{"formula": "Ca6MgAg2", "sg": "Immm", "xc": "DFT-r2SCAN", "average QTAIM atomic volume of Ca [Å^3]": 20.9, "average QTAIM atomic volume of Mg [Å^3]": 66.1, "average QTAIM atomic volume of Ag [Å^3]": 52.3}
{"formula": "SrMn2Pt3", "sg": "P6/mmm", "xc": "DFT-r2SCAN", "average QTAIM atomic volume of Sr [Å^3]": 18.1, "average QTAIM atomic volume of Mn [Å^3]": 12.1, "average QTAIM atomic volume of Pt [Å^3]": 23.4}
{"formula": "intermetallic Ca3MgSn", "sg": "Cmcm", "xc": "DFT-r2SCAN", "average QTAIM atomic volume of Ca [Å^3]": 17.9, "average QTAIM atomic volume of Mg [Å^3]": 41.5, "average QTAIM atomic volume of Sn [Å^3]": 57.2}
{"formula": "intermetallic SrCaAg4", "sg": "Imm2", "xc": "DFT-r2SCAN", "average QTAIM atomic volume of Sr [Å^3]": 19.9, "average QTAIM atomic volume of Ca [Å^3]": 15.7, "average QTAIM atomic volume of Ag [Å^3]": 27.6}
{"formula": "barium palladium silicide (BaPd3Si2)", "sg": "C2/m", "xc": "DFT-r2SCAN", "average QTAIM atomic volume of Ba [Å^3]": 25.3, "average QTAIM atomic volume of Pd [Å^3]": 19.1, "average QTAIM atomic volume of Si [Å^3]": 15.9}
{"formula": "chromium nickel antimonide (CrNi9Sb2)", "sg": "P4/mmm", "xc": "DFT-r2SCAN", "average QTAIM atomic volume of Cr [Å^3]": 9.9, "average QTAIM atomic volume of Ni [Å^3]": 11.4, "average QTAIM atomic volume of Sb [Å^3]": 16.1}
{"formula": "copper gold oxide (CuAuO2)", "sg": "P63/mmc", "xc": "DFT-r2SCAN", "average QTAIM atomic volume of Cu [Å^3]": 7.8, "average QTAIM atomic volume of Au [Å^3]": 18.2, "average QTAIM atomic volume of O [Å^3]": 10.4}
{"formula": "Mg2NiIn2", "sg": "I41/amd", "xc": "DFT-r2SCAN", "average QTAIM atomic volume of Mg [Å^3]": 7.5, "average QTAIM atomic volume of Ni [Å^3]": 22.2, "average QTAIM atomic volume of In [Å^3]": 32.4}
{"formula": "lanthanum beryllium titanium nitride (LaBeTiN3)", "sg": "P21/m", "xc": "DFT-r2SCAN", "average QTAIM atomic volume of La [Å^3]": 18.3, "average QTAIM atomic volume of Be [Å^3]": 1.5, "average QTAIM atomic volume of Ti [Å^3]": 7.5, "average QTAIM atomic volume of N [Å^3]": 14.4}
{"formula": "scandium platinum germanide (ScPtGe)", "sg": "Pnma", "xc": "DFT-r2SCAN", "average QTAIM atomic volume of Sc [Å^3]": 10.9, "average QTAIM atomic volume of Pt [Å^3]": 24.5, "average QTAIM atomic volume of Ge [Å^3]": 16.6}
{"formula": "intermetallic TaWZn4", "sg": "F-43m", "xc": "DFT-r2SCAN", "average QTAIM atomic volume of Ta [Å^3]": 15.6, "average QTAIM atomic volume of W [Å^3]": 19.0, "average QTAIM atomic volume of Zn [Å^3]": 12.4}
{"formula": "YIr2Al2", "sg": "P4/nmm", "xc": "DFT-r2SCAN", "average QTAIM atomic volume of Y [Å^3]": 15.1, "average QTAIM atomic volume of Ir [Å^3]": 30.9, "average QTAIM atomic volume of Al [Å^3]": 6.2}
{"formula": "magnesium iron scandium oxide (MgFeScO4)", "sg": "Imma", "xc": "r2SCAN+U", "average QTAIM atomic volume of Mg [Å^3]": 4.5, "average QTAIM atomic volume of Fe [Å^3]": 9.7, "average QTAIM atomic volume of Sc [Å^3]": 8.1, "average QTAIM atomic volume of O [Å^3]": 13.9}
{"formula": "La2Ni2AsP", "sg": "P-6m2", "xc": "DFT-r2SCAN", "average QTAIM atomic volume of La [Å^3]": 21.1, "average QTAIM atomic volume of Ni [Å^3]": 15.8, "average QTAIM atomic volume of As [Å^3]": 23.2, "average QTAIM atomic volume of P [Å^3]": 22.0}
{"formula": "C24H26Br2Si2", "sg": "P-1", "xc": "r2SCAN+rVV10", "average QTAIM atomic volume of Si [Å^3]": 4.4, "average QTAIM atomic volume of C [Å^3]": 12.6, "average QTAIM atomic volume of H [Å^3]": 7.2, "average QTAIM atomic volume of Br [Å^3]": 36.3}
{"formula": "Nb4Te17I4", "sg": "C2/c", "xc": "r2SCAN+rVV10", "average QTAIM atomic volume of Nb [Å^3]": 14.7, "average QTAIM atomic volume of Te [Å^3]": 36.3, "average QTAIM atomic volume of I [Å^3]": 46.8}